Calculated properties

Task: estimate the r2SCAN result for WPd$_{2}$NiSi$_{2}$ in P3m1 (remark: doubtful: it includes the strain energy of another functional's geometry).
Answer: heat of formation -0.18 eV atom⁻¹

Task: estimate the rVV10 result for HfTa2Nb2Si5 in R3m.
Answer: mean density of states in a window of roughly ±0.2 eV centred on E$_{F}$ 0.512 states/eV per atom

Task: estimate the PBEsol result for Zr$_{4}$Nb$_{2}$C$_{3}$N$_{3}$ in P-3m1 (+3.6% axial strain in the [11-20] direction).
Answer: average transverse strain -0.869 %

Task: estimate the rev-vdW-DF2 result for NbWS3Te in P3m1 (-1% biaxial strain in the (0001) plane).
Answer: mean density of states in a window of roughly ±0.2 eV centred on E$_{F}$ 0.556 states/eV per atom